| Formula | Space group | Case | Functional | Result |
|---|---|---|---|---|
| Ti2WC2Si | P63mc | - | PW91 | density of states within about 0.4 eV of the Fermi level 0.344 states/eV per atom |
| CoAg₂Al₅ | P-3m1 | uniaxially strained by +1.6% along [0001] | PBE | lattice constant a 2.855 Å; lattice constant c 17.91 Å; density 5.378 g/cm³; mean distance to the nearest neighbour 2.703 Å; shortest distance from Al to its first shell of neighbours 2.451 Å; longest distance from Al to its first shell of neighbours 2.922 Å |